Simulation summary

| Crystal | Space group | Case | Functional | Result |
|---|---|---|---|---|
| galaxite (MnAl₂O₄) | - | temperature: 300 | Boltzmann equation in r2SCAN+U | mean fractional linewidth ⟨Γ/ω⟩ at T = 300 K from the r2SCAN+U phonon Boltzmann equation 1.09 %; wave-like tunneling fraction of the lattice thermal conductivity at 300 K from the Boltzmann transport equation with r2SCAN+U 3.63 % |
| AgPa₃N₄SeS | R3m | - | DFT-HSE06 | magnetic moment per atom 0.00 μB per atom |